Calculated properties

* gaseous HfCp2H2, name: bis(cyclopentadienyl)dihydridohafnium: B2GP-PLYP-D3(BJ)//ωB97X-D3(BJ) (remark: not checked against measurements; an electronic state is unsure) vertical IE 9.02 eV
* SiF₄ adsorbed on the hydroxylated (110) surface of rutile SnO₂ carrying 4.7 terminal and 4.7 bridging OH per nm², intact molecule, surface coverage 0.78 nm^-2: r2SCAN+rVV10 E_def,surf 0.65 eV, E(adsorbate in adsorbed geometry) − E(relaxed free adsorbate) 1.51 eV, interaction energy between the deformed adsorbate and the deformed surface -2.65 eV, ΔE_c,nl on adsorption (nonlocal dispersion term) -0.24 eV, ΔE_ZPE on adsorption 0.03 eV, ω_max of the adsorbate (harmonic) 944 1/cm
* L12 LaTl₃ [Pm3̄m], at the r2SCAN equilibrium geometry: r2SCAN + Boltzmann transport with a constant mean free path (remark: not checked against measurements) orbital magnetoresistance with the field perpendicular to the current (three-axis average, field × mean free path = 100 T nm) 3.8 %, orbital magnetoresistance with the field perpendicular to the current (three-axis average, field × mean free path = 1000 T nm) 60 %, longitudinal orbital magnetoresistance Δρ/ρ at Bℓ = 100 T nm, averaged over three axes 2.1 %, longitudinal orbital magnetoresistance Δρ/ρ at Bℓ = 1000 T nm, averaged over three axes 32 %
* the intermediate in the aqueous cleavage of the P-O bond of PO(OH)2-OPO(OH)2 (a cluster model of phosphosilicate glass) by OH⁻, 3 further explicit waters, etchant at 1 mol/L, dissociative path; at this point: with the bond broken and nothing in its place: ωB97M-V/SMD//B3LYP-D4 IAO partial charge of the central P 2.17 e, leaving-oxygen IAO charge -0.88 e
* low-density a-InGaZnO₄ model with ρ = 5.24 g·cm⁻³, H atom (neighbours In at 1.75 Å (which has 3 O); nearest O at 2.97 and 2.97 Å) at an O vacancy holding one H (charge 0; as H on metal; the missing O was bonded to 2 In and 2 Zn; nearest metals In at 2.1 Å, Zn at 2.4 Å, In at 2.4 Å, Zn at 2.6 Å and Ga at 4.1 Å): DFT-r2SCAN (remark: a learned potential made the glass; this form is never the stable one in HSE06) s contribution to the local spin moment in the PAW sphere 0.005 electrons
* reaction Rh(EtCp)(chd)* + O* → Rh(cyclo[CH2CHCHCHCHCH])(EtCp)* + OH* on Rh(211), chd: 1,3-cyclohexadiene: harmonic transition-state theory on r2SCAN+rVV10//rev-vdW-DF2 (remark: the same calculation in rev-vdW-DF2 missed its lab check on barriers; the barrier may be too low, as DFT didn't follow the whole path; a much lower path may exist; the slab's lower magnetic state isn't used) log10 of the forward rate coefficient in s⁻¹ per surface site at 200 °C, for unit coverages of the reactants -7.2, log10 of the forward rate coefficient in s⁻¹ per surface site at 300 °C, for unit coverages of the reactants -3.7, log10 of the forward rate coefficient in s⁻¹ per surface site at 400 °C, for unit coverages of the reactants -1.2
* 4H-SiC, substitutional W impurity at the C site, 4H phase, hexagonal carbon site, charge state 0, W displaced on relaxation as in a vacancy-interstitial pair, defect density 1e20 cm^-3, at 300 K in the relaxation time approximation: HSE06 (partly with r2SCAN force constants) + T-matrix and Boltzmann transport (remark: the same calculation in r2SCAN missed its lab check; from a small supercell, whose images affect the defect strongly) phonon frequency at 50% thermal conductivity accumulation 2.1 THz, mean free path below which phonons carry 50% of the heat 980 nm
* zinc-blende InAs, Au interstitial defect: r2SCAN+rVV10 net atomic charge of Au from Bader analysis, defect charge state +1 -0.34 e
* gas-phase dissociation WO(OMe)2 → WO(OMe) + OCH3: B2GP-PLYP-D3(BJ)//ωB97X-D3(BJ) (remark: not checked against measurements) energy required to break the bond at T = 0 K 5.10 eV
* fcc Cu(111) / fcc Ir(111) interface, minimum-energy structure of 3 small models, bottom layer first, surface-cell ratio 13:12, strain ≤ 1.7%, close-packed rows misoriented by 16°, random exchange of about 50 at.% between the two interface planes: LAK + Landauer transport (remark: the same calculation in r2SCAN missed its lab check on sharp joins of pure metals; the mixing is imposed, and needn't be stable) specific resistance 0.812 fΩ m², mean electron reflection probability for incidence from the lower Cu 40.9 %, average electron reflection coefficient, incident from the top Ir 65.8 %, areal Landauer conductance 0.6570 ×10¹⁵ S/m²
* Ga in place of Zn at the 180° domain wall on (21-30) in wurtzite ZnO, an IDB* with a kink every 2½ cells, whose step moves those kinks, charge +1, one defect per 89 Å² of wall: r2SCAN+rVV10 (remark: not checked against measurements; uncorrected for its images' field, which can attract the wall) domain-wall step barrier through the defect, easier direction 0.555 eV, E_a for the wall step through the defect, harder direction 0.555 eV, overall energy barrier for the domain wall to pass the defect, easier direction 0.574 eV, maximum cumulative energy rise as the domain wall passes the defect, harder direction 0.628 eV
* the reaction CH3C(O)CC(CH3)O* → CH3CCC(CH3)O* + O* on Al/Rh-terminated RhAl(110): optB88-vdW//rev-vdW-DF2 (remark: the same calculation in rev-vdW-DF2 missed its lab check) E_a from the adsorbed reactant 0.68 eV
* gas-phase reaction VO(OiPr)3 → VO(OiPr)2 + OiPr: PBE0-D3(BJ) (remark: not checked against measurements) enthalpy of bond dissociation at 298 K 348.3 kJ mol⁻¹, reaction entropy ΔS_r (298 K, 1 bar) 240 J/(mol K)
* a-GaZnO (Ga:Zn = 1:1), O atom (bonded to 1 Ga and 3 Zn; 3.41 Å from the defect) at an O vacancy (charge +2; the missing O was bonded to 2 Ga and 1 Zn; nearest metals Ga at 1.9 Å, Ga at 2.0 Å, Zn at 2.2 Å, Zn at 3.1 Å and Ga at 3.2 Å): HSE06 on r2SCAN geometries (remark: such values missed their lab check; a learned potential made the glass) C_Q(¹⁷O) 2.61 MHz
* monoclinic (P21/c) ZrO2 with Ca on 3.12% of the cation sites and compensating vacancies on 1.56% of the O sites, clamped to the polar phase's (001) plane at +1% biaxial strain, in its own lowest orientation, one quasi-random Zr31CaO63 cell: r2SCAN+rVV10 effective coordination number of calcium 5.9, average bond length l_av of Ca 2.284 Å, effective coordination number of zirconium 6.7, average bond length l_av of Zr 2.146 Å, effective coordination number of oxygen 3.4, average bond length l_av of O 2.149 Å
* amorphous Si₃N₄ film surface with NH₂ and NH site densities of 4.3 and 4.3 nm⁻², respectively, reaction N-H* + Ru(cymene)(chd) → N-Ru(chd)(cymene·H)* (Ru(cymene)(chd) = (1,3-cyclohexadiene)(p-cymene)ruthenium), in-plane cell area 1.16 nm²: optB88-vdW//r2SCAN+rVV10 (remark: not checked against measurements; its edge-sharing tetrahedra may be unusually reactive; one patch of a glass that a learned potential made; the slab has a lower form) ΔE_rxn (separated reactants → adsorbed products) 0.08 eV